Calculated properties

The reaction O-H* + AlMe3 → O-AlMe2* + CH4 (first ligand exchange) on amorphous Al2O3 with a surface OH concentration of 7.2 per nm² (1.11 nm² slab cell) was studied in r2SCAN+rVV10 (remark: one patch of a glass that a learned potential made), where its net charge of the reacting H atom from Bader analysis of the transition state equals 0.46 e, its net charge of the reacting Al atom from Bader analysis of the transition state equals 2.44 e and its net charge of the reacting C atom from Bader analysis of the transition state equals -0.64 e.

The reaction In(CH3)2* + H* → InCH3* + CH4(g) (elimination from an adsorbed fragment; the group's CH3 leaves with the other site's H) at two bonded surface atoms (In-H and N-In(CH3)2) on otherwise unpassivated InN(10-10) surface (1.61 nm² slab cell) was studied in r2SCAN+rVV10 (remark: the surface rearranged as it relaxed), where its net charge of the reacting H atom from Bader analysis of the transition state equals -0.04 e and its net charge of the reacting C atom from Bader analysis of the transition state equals -0.36 e.

Within r2SCAN+rVV10, the reaction N-H* + SiH2(NEt2)2 → N-SiH2(NEt2)* + HNEt2 (first ligand exchange) on NH-terminated TiN(111) with NH at every N site of the next layer (0.93 nm² slab cell) (remark: crowded by its periodic images) is found to have a net charge of the reacting H atom from Bader analysis of the transition state of 0.49 e and a net charge of the reacting Si atom from Bader analysis of the transition state of 3.03 e.